DFT results

OH-terminated α-cristobalite SiO₂(101) with 4.9 single Si-OH groups per nm², band of the torsion of OH bonded to Si (mixed with the torsion of OH bonded to B; one mode per cell) at the reacting site before the step B-O-H* + HfCl4 → B-O-HfCl3* + HCl (earlier: BCl3 binds at O-H and loses Cl as HCl, then H2O replaces the grafted group's Cl with OH, releasing HCl (twice)), cell area 1.6 nm²; r2SCAN+rVV10 (remark: not checked against measurements); IR intensity per cell with the field normal to the surface: 0.0 km/mol